1. MnWV4 in F-43m: MACE-MPA-0 (machine-learned potential) incompressibility 153 GPa
2. Sr3CaZn2N3Cl3 in Cm: r²SCAN incompressibility 51 GPa
3. ordered Hf₀.₅Ti₀.₅WO₄ in Cmmm: r²SCAN incompressibility 269 GPa
4. As2 Mg6 N1 P1 in Fm3̄m: SevenNet-l3i5 (machine-learned potential) incompressibility 57 GPa